Computed values

1. orthorhombic zirconium disilicide (space group Cmcm), Ir dissolved, Δμi ≤ 0 and vacancy E_f ≥ 0 as the only bounds on the rich limits, no limits from other compounds: PBEsol on r²SCAN geometries (remark: the same calculation in r2SCAN missed its lab check; this route is in doubt) equilibrium activation energy Q for diffusion via Zr vacancies in the Zr-rich limit, measured from its lowest-energy site 11.09 eV, Q (V_Zr mechanism, equilibrium, Si-rich, from the most stable site) 6.26 eV
2. a shorted capacitor of polar (Pca21) Hf0.5Zr0.5O2 (111) between Rh(111) electrodes, 6 cation planes thick, ordered alloy, fcc Rh strained to fit the film, abrupt single-domain model, polarization counted from cubic fluorite, with 1 O removed for each outermost cation at its top interface, polarized away from the top interface: r²SCAN+rVV10 (remark: not checked against measurements) out-of-plane E-field in the film (negative if depolarizing) 3.1 MV/cm
3. zinc-blende aluminium arsenide (space group F-43m), Be dopant on an Al site adjacent to a Te dopant on an As site (Be_Al–Te_As), defect charge 0, point group C3v: RPBE at r²SCAN's lattice mean Be–As distance over 3 neighbors of the defect Be atom in a 64-site cell with one k-point 2.259 Å
4. the gas-phase protolysis BHCl2 + H2 → BH2Cl + HCl: ωB97X-D3(BJ) ΔrS(298 K, 1 bar) 22.5 J/(mol K), reaction zero-point energy change ΔE_ZPE 7.8 kJ mol⁻¹
5. the gas-phase dissociative electron attachment e⁻ + MoCl2(NCMe) → MoCl(NCMe)⁻ (rearranged) + Cl, NCMe: acetonitrile: ωB97M-V//ωB97X-D3(BJ) (remark: not checked against measurements) 0 K thermochemical threshold energy 2.70 eV
6. monoclinic zirconium(IV) oxide, Fe dopant on a Zr site (Fe_Zr), total magnetization (μB): 4 for q = 0, 5 for q = -1: DFT (r2SCAN) (remark: the spin is unsure; the host also self-traps holes; such energies were too low in their lab check) E_opt (vertical), hole photoionization to the valence band from charge 0 1.84 eV
7. amorphous In-Ga-Zn-O (In:Ga:Zn = 5:1:3), In atom (bonded to 5 O at 2.04 to 2.38 Å), quenched sample no. 5, free of defects: DFT (r2SCAN) (remark: such values missed their lab check, which had only other elements; a learned potential made the glass) ¹¹⁵In quadrupolar coupling constant C_Q 192 MHz, electric field gradient asymmetry parameter 0.82
8. clean Si(001)-(2×1) surface, band of the symmetric stretch of H bonded to Ge and Si (one mode per cell) at the reacting site after the step Ge2H6(g) → Ge2H5* + H* (at neighbouring atoms of two dimers in one row (bare Si and bare Ge)), cell area 2.4 nm²: rev-vdW-DF2 (remark: the product may have lower forms) harmonic vibrational frequency 884 cm-1
9. amorphous gallium-zinc oxide (5:1 Ga:Zn), Ga atom (bonded to 4 O at 1.81 to 1.86 Å) (the lower in coupling of 2 such), quenched sample no. 5, free of defects: HSE06 on r²SCAN geometries (remark: such values missed their lab check; a learned potential made the glass) nuclear quadrupole coupling constant C_Q of ⁷¹Ga -11.2 MHz
10. F⁻-induced scission of the Si-Br bond of the halogen-etched Si model cluster Si(SiH3)3-Br in water, cluster-continuum, 1 added explicit waters, etchant at 1 M, addition–elimination via an adduct: DLPNO-CCSD(T)/CBS//B3LYP-D4 plus ωB97M-V/SMD solvation (remark: this method missed its lab check; no saddle was found, so a constrained structure stands in for it; in ωB97M-V/SMD it lies below a neighboring minimum, so is no barrier from that side; with so few waters the separated reactants lie too high, so the etchant seems too reactive) Gibbs free energy change at 25 °C from the separated reactants to transition state 1 (Si-F bond-forming step) 23.0 kJ mol⁻¹
11. amorphous indium-gallium oxide (2:1 In:Ga), O atom (bonded to 3 In and 1 Ga at 1.90 to 2.39 Å), quenched sample no. 8, free of defects: DFT (r2SCAN) (remark: such values missed their lab check; a learned potential made the glass) ¹⁷O C_Q -3.40 MHz, electric field gradient asymmetry parameter 0.50
12. reaction Rh(cod)(Cp)* → Rh(Cp)* + cod* on Rh(111) precovered with 1.3 (Cp) per nm², 1.57 nm² cell, cod: 1,5-cyclooctadiene: rev-vdW-DF2 (remark: DFT didn't follow the whole path) TS Rh···C distance (bond cleavage) 2.15 Å, magnitude of the imaginary frequency at the transition state in the rigid-slab approximation 182 cm-1, net atomic Bader charges summed over the adsorbate in the transition state 0.10 e, ZPE(TS) − ZPE(reactant state) -0.14 eV